First-principles data

## TiZrHf2O8 in I-4, #82
MACE-MPA-0 (machine-learned potential) results
volume per atom: 11.2 Å3/atom

## (0001)-oriented alpha-quartz SiO2 surface, slab thickness = 10.9 Å
PBE results
remark: doubtful: it includes the strain energy of another functional's geometry
surface energy: 2.19 J/m2
experiment: SiO2 (quartz, P3121): mean surface energy = 0.78 J/m² (powder)